Calculated properties

Task: estimate the PBEsol result for a single Ru adatom on the Cu(111) surface alloy with 25 at.% Co in the outermost layer (remark: not checked against measurements; a lower site may have been missed; the added element's arrangement is assumed).
Answer: activation barrier for atomic exchange between the adatom and the surface layer 1.226 eV